DFT results

According to r²SCAN+rVV10, Ho$_{6}$MnTe$_{2}$ [P-62m, hexagonal] has an atomic volume of 26 Å³/atom.
At the r²SCAN+rVV10 level, Ga$_{5}$As$_{3}$Se$_{3}$ [Pmm2, orthorhombic] shows a highest lattice vibrational frequency of 299 cm⁻¹, a frequency of the uppermost LO branch as q → 0 of 299 cm⁻¹, a centroid of the phonon DOS of 173 cm⁻¹, a Debye temperature θ$_{D}$ from the average phonon frequency of 331 K, a largest phonon DOS gap of 0 cm⁻¹ and a ZPE of 32.1 meV atom⁻¹.
At the DFT (r2SCAN) level, BaNbF7 [P2_1/m] (300 K) shows a size of cubic forces relative to harmonic forces in per cent for classical thermal motion of 17, a Γ$_{4ph}$ as a percentage of Γ$_{total}$ for heat-carrying phonons of 34 and a tunnelling contribution as a percentage of thermal conductivity of 41.
At the hybrid DFT (HSE06) level, BaCrSeO6 [C2] shows an ε$_{∞}$ of 3.86, an optical refractive index of 1.96, a birefringence Δn of 0.315, a R (below E$_{g}$) of 0.106 and an electronic polarizability volume of 14.4 Å³ per formula unit.
According to r²SCAN+rVV10, HfMo$_{2}$O$_{8}$ [P-3m1, trigonal] (remark: without LO-TO splitting) has a highest phonon wavenumber at q = 0 (without LO–TO splitting) of 1026 cm⁻¹.
According to DFT (r2SCAN), Na$_{5}$NpO$_{6}$ [C2/m, monoclinic] has an rms vibrational amplitude of sodium along a single axis at T = 298 K of 0.123 Å, an rms vibrational amplitude of neptunium along a single axis at T = 298 K of 0.068 Å and an rms vibrational amplitude of oxygen along a single axis at T = 298 K of 0.092 Å.
At the r²SCAN+rVV10 and r²SCAN level, BaAg$_{2}$ZrS$_{4}$ [I222, orthorhombic] shows a strongest IR peak position of 350 cm⁻¹, a band strength A of the most intense IR absorption of 606 km/mol, a total intensity of the IR-active modes of 2643 km/mol and a highest polar longitudinal optical phonon frequency of 389 cm⁻¹.
At the DFT (r2SCAN) level, Li2Si2O5 [Pbcn] (at 600 K) shows a phonon frequency at 50% of cumulative κ$_{lat}$ (grain size 100 nm) of 103 cm⁻¹ and a phonon frequency at 90% of cumulative κ$_{lat}$ (grain size 100 nm) of 436 cm⁻¹.
At the r²SCAN + SOC level, electrons as charge carriers in CuAu-I-type GaSb$_{0.5}$As$_{0.5}$ (remark: The undoped crystal's own electrons and holes change the coefficient by 10 μV/K or more up to 10¹⁸ per cm³ at 600 K and up to 10¹⁹ at 900 K, and the second set's often at heavier doping and lower temperature too. Those values hang on the gap, and on giving electrons and holes the same relaxation time. r2SCAN usually makes a gap too narrow. HSE06 gives these bands a gap of 0.47 eV) shows a peak thermoelectric power factor per relaxation time at 300 K for a thermopower magnitude of 100 μV/K or more of 3.4 ×10¹⁰ W/(m K² s), a peak thermoelectric power factor per relaxation time at 600 K for a thermopower magnitude of 100 μV/K or more of 11 ×10¹⁰ W/(m K² s) and a peak thermoelectric power factor per relaxation time at 900 K for a thermopower magnitude of 100 μV/K or more of 27 ×10¹⁰ W/(m K² s).
According to r²SCAN+rVV10, KMgIrCl$_{6}$ [P-31c, trigonal] has an rms vibrational amplitude of potassium along a single axis at T = 0 K of 0.066 Å, an rms vibrational amplitude of magnesium along a single axis at T = 0 K of 0.061 Å, an rms vibrational amplitude of iridium along a single axis at T = 0 K of 0.035 Å and an rms vibrational amplitude of chlorine along a single axis at T = 0 K of 0.061 Å.
According to HSE06 + SOC, holes in RbCa$_{2}$Nb$_{3}$O$_{10}$ [P4/mmm, tetragonal] has a maximum power factor divided by relaxation time at 300 K of 19 ×10¹⁰ W/(m K² s), a maximum power factor divided by relaxation time at 600 K of 31 ×10¹⁰ W/(m K² s) and a maximum power factor divided by relaxation time at 900 K of 37 ×10¹⁰ W/(m K² s).
According to r²SCAN + SOC, holes in Nd$_{2}$O$_{2}$S [P-3m1, trigonal] has a Seebeck coefficient (1e+18 cm⁻³ doping, 900 K) of 738 μV/K, a Seebeck coefficient (1e+19 cm⁻³ doping, 900 K) of 540 μV/K, a Seebeck coefficient (1e+20 cm⁻³ doping, 900 K) of 344 μV/K and a Seebeck coefficient (1e+21 cm⁻³ doping, 900 K) of 163 μV/K.